First-principles data

crystal  functional  formation energy relative to the atom in crystalline Si [eV]  energy change in the hop [eV]
Si hopping along Si¹⁺-O-Si³⁺ at a Si(110)/SiO2 interface, model D (across 25: Si-O-Si 152°)  PET-MAD (a learned potential)  2.71  0.807